Calculated properties

Compound; Space group; System; Functional; Remark; Result
reaction Pt(CH3)2(cod)* + H* → Pt(CH3)(cod)* + CH4* on Pt(111); -; cod: 1,5-cyclooctadiene; r2SCAN+rVV10//rev-vdW-DF2; this method puts whole depositions too far uphill; reaction energy (each species adsorbed separately) -0.34 eV
rutile SnO2; P42/mnm; S on O's site, net spin 0 μB at charge +6 and 1 μB at charge +5, in a metastable form at charge +5; DD-r2SCAN; "it has rearranged away from the named sites; one charge is never the lowest (negative U); the same atoms are lower as another defect; an unsure charge correction; one vibration describes it poorly; from an extrapolated curve; such barriers missed their lab check, and real ones can be far lower"; "Marcus capture barrier (electron capture at charge +6) 0.12 eV; Marcus capture barrier (hole capture at charge +5) 0.03 eV"
adsorbed SiH2Cl2 on a bare α-Al2O3 (1-102) surface; -; adsorbed without dissociation, 0.82/nm²; r2SCAN+rVV10; not checked against measurements; adsorption energy (negative if bound) -2.23 eV
Ir(111) with a quarter monolayer of O adsorbed at fcc hollows in a (2×2) pattern; -; Cl atom (bonded to In) of intact adsorbed InCl3, surface coverage 0.98 nm⁻²; RPBE ΔSCF on r2SCAN+rVV10 geometries; "its lab check passed, but had no case like this; partly dissociated, with a bond stretched by over 18%"; core-level Cl 2p3/2 binding energy (from the Fermi level, calibrated to one measured line) 197.83 eV
hexagonal La2O3; P-3m1; F-Zr pair (F_O–Zr_La), charge +1, spin 1/2, on the O site with 6 La at a mean 2.73 Å, about C1 symmetry, nucleus: O with 1 Zr at 2.14 Å and 3 La at 2.31 to 2.37 Å, 2.14 Å from the atom with the most spin; DD-PBE0 on HSE06 geometries; the sign means little, as η is near 1; quadrupole coupling eQVzz/h of ¹⁷O 1.15 MHz
surface reaction SiHBr2(a) → SiHBr(a) + Br(a) on the Si termination of HfSi(210) (unit cell axes b < c < a); -; -; harmonic transition-state theory on rev-vdW-DF2; this method missed its lab check on barriers; "log10 of the forward rate constant in s⁻¹ (200 °C) 12.0; log10 of the forward rate constant in s⁻¹ (300 °C) 12.1; log10 of the forward rate constant in s⁻¹ (400 °C) 12.2; log10 of the backward rate constant in s⁻¹ (300 °C, per site at unit coverages) 9.4"
4H-SiC; -; P-vacancy pair (P_Si–V_Si), 4H host, defect with charge -3 and Cs point-group symmetry; RPBE at r2SCAN's lattice; the defect has a further local mode, which wasn't calculated; bond length P-C (the shortest at the defect) 1.702 Å
non-crystalline In-Ga oxide of metal composition In:Ga = 2:1; -; O atom (bonded to 3 In at 2.11 to 2.15 Å), defect-free quenched configuration #7; LAK on r2SCAN geometries; "such values missed their lab check; a learned potential made the glass"; quadrupole coupling C_Q of ¹⁷O 4.53 MHz
a bilayer of H-MoSeTe (Te-Mo-Se from the bottom) on H-MoSeTe (Se-Mo-Te from the bottom) in AbA BcB stacking; -; sites lettered from the bottom, anions in capitals; HSE06-D3(BJ) on r2SCAN+rVV10 geometries; not checked against measurements; electrostatic potential step (vacuum above minus below) -29.4 mV
one additional Cl atom incorporated in an amorphous TiSi matrix; -; in one cell, at the highest saddle of the easiest endless path, with nearby atoms Ti 2.22, Ti 2.43, Si 2.53, Ti 2.75 Å away, without zero-point energy; PBEsol on rescaled r2SCAN geometries; "not checked against measurements; a saddle's energy may be too low, if the glass itself settled; a most stable site has a host atom moved to another place, and a lower one may have been missed; an unconverged hop may be higher; for H in metallic glasses such barriers are mostly above the measured ones; a learned potential made the glass"; activation energy of diffusion 2.35 eV
wurtzite GaN; P63mc; Fe on Ga's site next to In on Ga's site, charge 0, spin 5/2, about Cs symmetry, nucleus: Ga with 4 N at 1.94 to 1.95 Å, 3.17 Å from the atom with the most spin, mean of 2 alike; PBEsol on HSE06 geometries; -; "quadrupole coupling eQVzz/h of ⁶⁹Ga -2.40 MHz; net spin on the atom (in its Voronoi cell) 0.014 electrons"
bare monoclinic HfO2(001); -; "surface Hf atom (bonded to 4 O, and to 2 O of the adsorbate; 0.7 Å below the adsorbate-free surface's top heavy atom) beside reacted hexafluoroacetylacetone (enol) (split into C5HF6O2 (on Hf and O) and H (on O)), coverage 0.95 per nm²"; HSE06 ΔSCF on r2SCAN+rVV10 geometries; "its lab check passed, but had no case like this; the surface is metastable, as it has a lower form; its calibration, in a metal, may not carry over; other products may be lower; less sure for a transition metal in a compound"; core-level Hf 4f7/2 binding energy (from the vacuum level of the adsorbate-free surface, calibrated to one measured line) 21.84 eV
interfacial W in the Cu(111)/Ta-TaN(0001) coincidence interface (Ta-terminated TaN, WC structure type); -; Γ = 1/0.66 atoms/nm², 4:3 interface supercell, twisted by 30°, TaN lattice strained -0.6% and -0.6%; DFT (r2SCAN); "not checked against measurements; an idealized interface, with no sites tried inside the TaN"; segregation energy from a substitutional site in bulk Cu (negative if bound) (most stable site) -1.12 eV
gaseous TeCl(OSiMe3)⁺; -; doublet, cation of: chloro(trimethylsiloxo)tellurium; ωB97X-D3(BJ); -; zero-point energy 3.186 eV
Mo(CO)6/Si0.5Ge0.5(100) with OH bonded to the dimer Si and H bonded to the dimer Ge, alternating from side to side along the row; -; adsorbed without dissociation, 0.82/nm²; r2SCAN+rVV10; one random arrangement of the alloy; "deformation energy of the surface 0.04 eV; deformation energy of the adsorbate 0.01 eV; interaction energy of the deformed adsorbate and surface -0.67 eV; nonlocal dispersion term of the adsorption energy -0.41 eV"
HfCp(NMe2)3 adsorbed on fluorinated anatase TiO2(101), with 5.2 terminal F and 5.2 bridging F per nm²; -; adsorbed without dissociation, 0.86/nm²; rev-vdW-DF2//r2SCAN+rVV10; "not checked against measurements; the gap nearly closes, so it's sensitive to the cell and method"; adsorption energy (negative if bound) -1.47 eV
Mo(C6H6)2(gas) + 3 N2H4(gas) → Mo(solid) + C6H6(gas) + 6 HCN(gas) + 6 H2(gas); -; -; CCSD(T) with measured sublimation enthalpies; -; reaction enthalpy at 298 K 2.60 eV
Al3O3N (amorphous); -; reaction Al-O + H2 → Al-H + H-O of one molecule with one Al-O bond, at one 1.79 Å bond picked as typical, with the attacked Al bonded to 2 O and 2 N, and the leaving O to 3 Al at angles of 119° and 139° to the bond, at the transition state; r2SCAN+rVV10; "a learned potential made the glass; other bonds change too; the attacked bond doesn't fully break"; "Bader charge of the attacked Al 2.43 e; Bader charge of the leaving O -1.57 e; Bader charge of the molecule's attacking H -0.76 e; Bader charge of the transferred H 0.64 e"
Cl-covered Ge(001)-2×1; -; "reaction SiH2Cl2(g) + Cl* → H* + SiHCl3(g) (exchange with a surface group; the two bonds swap partners) at a surface Ge atom, 2.56 nm² cell"; r2SCAN+rVV10; -; length of the new H-Ge bond in the product 1.53 Å
orthorhombic TiSi2; Cmcm; one He atom captured by the Ti monovacancy, He coordinated by 10 Si, vacancy formation energy included, He referenced to He gas and removed Ti to elemental Ti; RPBE on rescaled r2SCAN geometries; not checked against measurements; "solution energy (without zero-point energy) 3.87 eV; solution energy (with zero-point energy from r2SCAN) 3.97 eV"
α-Ga2O3 (R-3c) with Sb on 3.12% of the Ga sites (1.3×10²¹ cm⁻³); -; periodic array of neutral dopants, at the undoped r2SCAN lattice, no spin-orbit coupling; LAK on r2SCAN geometries; "not checked against measurements; the conduction band edge is ill-defined"; "shift on doping of the lowest level into which the conduction band edge splits -1.315 eV; spectral weight of the lowest level into which the conduction band edge splits 32 %; shift on doping of the second-lowest level into which the conduction band edge splits 0.404 eV; spectral weight of the second-lowest level into which the conduction band edge splits 68 %"
non-crystalline In-Zn oxide of metal composition In:Zn = 1:1; -; Zn atom (bonded to 4 O at 1.91 to 2.30 Å), defect-free quenched configuration #5; LAK on r2SCAN geometries; "such values missed their lab check; a learned potential made the glass"; quadrupole coupling C_Q of ⁶⁷Zn 37.1 MHz
wurtzite ZnO; P63mc; Cu on Zn's site next to N on O's site, charge -1, spin 1/2, about C3v symmetry, nucleus: N with 1 Cu at 1.87 Å and 3 Zn at 1.92 Å, part of the defect, 1.87 Å from the atom with the most spin; r2SCAN on HSE06 geometries; -; "quadrupole coupling eQVzz/h of ¹⁴N 1.55 MHz; net spin on the atom (in its Voronoi cell) 0.234 electrons"
amorphous In-Zn oxide (In:Zn = 1:2); -; "O atom (bonded to 1 In and 3 Zn; 3.15 Å from the defect) at an O vacancy holding two H (charge +2; as one H on metal and a hydroxyl; the missing O was bonded to 2 In and 1 Zn; nearest metals Zn at 1.9 Å, In at 2.0 Å, In at 2.0 Å, In at 3.2 Å and Zn at 3.9 Å)"; DFT (r2SCAN); "such values missed their lab check; a learned potential made the glass"; "quadrupole coupling C_Q of ¹⁷O 3.26 MHz; field-gradient asymmetry η 0.75"